compound; space group; system; theory; volume [Å³ per atom]
cubic CoAl2; Fm-3m; -; r²SCAN; 14.7
Rh2CuAl; P4/mmm; -; HISS; 12.8
monoclinic GePtO4; P2/m; -; r²SCAN; 10.1
rhombohedral Zr3S2Se4; R3; -; SevenNet-l3i5+D3(BJ) (machine-learned potential); 23.9
MoZrTa2Si2; Fmm2; -; r2SCAN+SOC; 16.3
tetragonal MgPtCu2; P4/mmm; -; r²SCAN; 13.5
Hf2N; Pnnm; -; MS0; 15.0
tetragonal LaCu2Zn2; I4/mmm; -; PBEsol; 17.6
triclinic AgGaCl3Br; P1; -; HISS; 33.1
CsNa2Bi; Pmmn; at 3 GPa; OFR2; 29.2
BaRhAu2; R-3m; -; PBEsol; 24.4
HgAs2S4; C2/m; -; HSE06; 24.4